Simulation summary

| formula | symmetry | case | functional | result |
|---|---|---|---|---|
| Cr<sub>2</sub>Sc<sub>2</sub>CSi<sub>2</sub> | C2/m, no. 12 | uniaxial strain ε = +3% along [001] | DFT-PBEsol | density of states within about 0.2 eV of the Fermi level 0.398 states/eV per atom; energy relative to the unstrained cell 5.826 meV/atom; uniaxial stress, positive in tension 4.520 GPa |
| PbAgNaSe<sub>2</sub> | P2/c, no. 13 | - | DFT (r2SCAN) | lattice constant a 7.301 Å; lattice constant b 4.923 Å; lattice constant c 7.805 Å; density 5.983 g/cm³; mean distance to the nearest neighbour 2.657 Å; β of the conventional cell 101.0 ° |
| ZnV<sub>5</sub>C<sub>2</sub> | Immm, no. 71 | - | DFT-PBEsol | formation energy -0.37 eV/atom |
| Ni<sub>2</sub>VTa<sub>3</sub> | Fmm2, no. 42 | - | hybrid DFT (HSE06) | density of states within about 0.2 eV of the Fermi level 0.756 states/eV per atom |